DFT results

[DFT-PBEsol] AlY in #63, Y lattice sites left vacant at random, concentration 12% on the yttrium sublattice, 6.2 per 100 sites overall (remark: even the perfect host changes shape in PBEsol, so it may not keep this structure; the lattice partly rebuilt itself on relaxing; a cell changed shape, which a film might not allow): shortest distance from Y to the nearest Y = 2.87 Å, shortest distance from Y to the nearest Al = 2.85 Å, shortest distance from Al to the nearest Al = 2.55 Å